{"formula": "yttrium bismuth oxide (YBi12O20)", "sg": "I23, No. 197", "case": "(100)-oriented surface, 2 O termination above 2 Bi", "xc": "r2SCAN", "mean of the two principal surface stresses (tension positive) [N/m]": -0.1}
{"formula": "chromium nickel boride (CrNiB3)", "sg": "Cmcm, No. 63", "case": "(110)-oriented surface, Cr termination above Ni", "xc": "r2SCAN", "mean of the two principal surface stresses (tension positive) [N/m]": -0.1}
{"formula": "magnesium manganese selenide (MgMn2Se3)", "sg": "Immm, No. 71", "case": "(103)-oriented surface, MgMn2Se3 termination above MgMn2Se3", "xc": "r2SCAN", "mean of the two principal surface stresses (tension positive) [N/m]": 1.6}
{"formula": "indium monobismuthide (InBi)", "sg": "P4/nmm, No. 129", "case": "(100)-oriented surface, a half layer of InBi termination above InBi", "xc": "r²SCAN+rVV10", "mean of the two principal surface stresses (tension positive) [N/m]": 0.5}
{"formula": "Ag2SiS3", "sg": "P21/c", "case": "(010) surface, ending in Ag over S, half a plane of S, S, Si and Ag", "xc": "r2SCAN", "mean of the two principal surface stresses (tension positive) [N/m]": -0.5}
{"formula": "MAX-phase Ti2GaC", "case": "(10-10)-oriented surface, Ti2Ga termination above 2 C", "xc": "r2SCAN", "mean of the two principal surface stresses (tension positive) [N/m]": 2.3}
{"formula": "Ca-Pd-Ag compound Ca3Pd2Ag", "sg": "P4/mmm, No. 123", "case": "(001)-oriented surface, a half layer of Ag termination above Ca", "xc": "r2SCAN", "mean of the two principal surface stresses (tension positive) [N/m]": 0.5}
{"formula": "Ba2TaO3N", "sg": "Cmcm", "case": "(011) surface, ending in Ba2TaO3N over Ba2TaO3N", "xc": "r2SCAN", "mean of the two principal surface stresses (tension positive) [N/m]": 1.7}
{"formula": "Cr3Si-type triniobium aluminide", "case": "(111)-oriented surface, a half layer of Al termination above 3 Nb", "xc": "r2SCAN", "mean of the two principal surface stresses (tension positive) [N/m]": 1.1}
{"formula": "Cu2MnIn", "sg": "Fm-3m", "case": "(100) surface, ending in half a plane of Cu over MnIn", "xc": "r2SCAN", "mean of the two principal surface stresses (tension positive) [N/m]": 0.7}
{"formula": "ordered Ta0.2Nb0.8", "sg": "I4/m, No. 87", "case": "(110)-oriented surface, Nb termination above Nb and Ta", "xc": "r2SCAN", "mean of the two principal surface stresses (tension positive) [N/m]": 2.7}
{"formula": "EuCuOSe", "sg": "P4/nmm, No. 129", "case": "(102)-oriented surface, CuO termination above Se", "xc": "r2SCAN", "mean of the two principal surface stresses (tension positive) [N/m]": 0.9}